DFT results

ωB97X-D3(BJ) predicts that the gas-phase ligand exchange RuHCl(CO)3 + BH3 → RuH2(CO)3 + BH2Cl has a Ru-H distance (new bond in the first product) of 1.54 Å, a Ru-H Mayer bond order (new bond in the first product) of 0.90 and a Hirshfeld charge on the Ru in the first product of 0.21 e.